First-principles data

Q: What does LAK on r2SCAN geometries give for an O atom (bonded to 2 Ga and 1 Zn; 3.89 Å from the defect) at interstitial H (charge -1; as H on metal; nearest metals Ga at 1.6 Å, Zn at 2.3 Å, Zn at 2.4 Å, Ga at 2.7 Å and Zn at 3.1 Å) in amorphous In-Ga-Zn-O (In:Ga:Zn = 1:3:2) (remark: such values missed their lab check; a learned potential made the glass; usually not the lowest form at this charge)?
A: The quadrupole coupling C_Q of ¹⁷O is 4.37 MHz.